[PBEsol on HSE06 geometries] β-Ga2O3, Fe(Ga)–Li(i) complex, charge +1, spin 5/2, on the Ga site with 6 O at a mean 2.00 Å, about C1 symmetry, nucleus: Ga with 4 O at 1.83 to 1.86 Å, 3.3 Å from the atom with the most spin (remark: the isotropic part lacks core polarization): isotropic ⁶⁹Ga hyperfine coupling a = 9.39 MHz, axial ⁶⁹Ga hyperfine coupling b (A∥ = a + 2b) = 0.99 MHz
[DD-PBE0 on HSE06 geometries] hexagonal GaN, Mn(Ga)–Li(i) complex, charge +1, spin 2, about C1 symmetry, nucleus: Ga with 4 N at 1.93 to 1.99 Å, 3.06 Å from the atom with the most spin (remark: the isotropic part lacks core polarization): isotropic ⁶⁹Ga hyperfine coupling a = 15.8 MHz, axial ⁶⁹Ga hyperfine coupling b (A∥ = a + 2b) = 1.09 MHz